Simulation summary

r²SCAN run on In-Ga-Zn oxide (amorphous, 1:1:2 metal atomic ratio), O atom (bonded to 2 In and 1 Ga; 2.42 Å from the defect) at interstitial H (charge -1; as a hydroxyl; nearest metals Zn at 2.4 Å, In at 2.6 Å, In at 2.7 Å, Ga at 2.9 Å and Zn at 2.9 Å) (remark: such values missed their lab check; a learned potential made the glass; it may ionize in a larger cell; metals trap two of the electrons, and in HSE06 such forms are almost never as stable as charge +1; includes a lasting rearrangement of the glass) finished: C_Q(¹⁷O) = 4.32 MHz, asymmetry ηQ of the quadrupole coupling tensor = 0.69
r²SCAN run on amorphous In-Ga oxide (In:Ga = 1:5), O atom (bonded to 4 Ga; to 3 Ga without the defect; 3.40 Å from the defect) at an O vacancy holding one H (charge +1; as H on metal; the missing O was bonded to 3 Ga; nearest metals Ga at 1.8 Å, Ga at 2.0 Å, Ga at 2.1 Å, Ga at 3.1 Å and Ga at 3.6 Å) (remark: not checked against measurements; a learned potential made the glass; without the cell's charged background, about 0.2 eV higher per unit of positive charge; with the core hole its sign may differ) finished: initial-state O 1s core-level shift (CLS) from the mean O binding energy in the defect-free film = -0.18 eV, O 1s binding energy shift in the initial-state approximation, relative to the same atom without the defect = -0.16 eV